formula  case  functional  remark  distance of closest approach at 1000 eV [Å]  distance of closest approach at 3000 eV [Å]
neutral Mg atom interacting with a neutral Sr atom in vacuum  b = 0 trajectory on the lowest electronic state found, as a function of relative translational energy  scalar-relativistic Hartree-Fock  not checked against measurements  0.4938  0.321